First-principles data

crystal; space group; functional; remark; highest Γ-point phonon frequency [cm^-1]
GaV3C2; P63/mmc; r2SCAN meta-GGA; without LO-TO splitting; 701
caoxite (CaC2O4·3H2O); -; r2SCAN+rVV10; without LO-TO splitting; 3610